{"formula": "Al₃GaAs₃Sb", "sg": "No. 8", "xc": "r2SCAN", "conduction-band effective mass [m_0]": 0.18}
{"formula": "ordered Cd₀.₂Zn₀.₈S", "sg": "No. 44", "xc": "r2SCAN+D4", "conduction-band effective mass [m_0]": 0.19}
{"formula": "RbCdInBr6", "sg": "P312", "xc": "LDA", "remark": "doubtful: it relaxed to a cell whose proportions differ from the given one's by over 8%", "conduction-band effective mass [m_0]": 0.43}
{"formula": "Pb₅CdSe₆", "sg": "No. 12", "xc": "optPBE-vdW", "remark": "doubtful", "conduction-band effective mass [m_0]": 0.19}
{"formula": "Ga2AlAs3", "sg": "Cc", "xc": "LDA", "conduction-band effective mass [m_0]": 0.05}
{"formula": "Al₂InGa₃PAs₅", "sg": "No. 146", "xc": "PBEsol", "conduction-band effective mass [m_0]": 0.06}
{"formula": "Pd₂GeO₆", "sg": "No. 12", "case": "2D form, 1-layer slab", "xc": "r2SCAN+D3(BJ)-ATM", "conduction-band effective mass [m_0]": 1.51}
{"formula": "SiC", "sg": "P42/mnm", "xc": "WC", "conduction-band effective mass [m_0]": 0.36, "experiment": "SiC (phase not stated): electron mass 0.6 m_e"}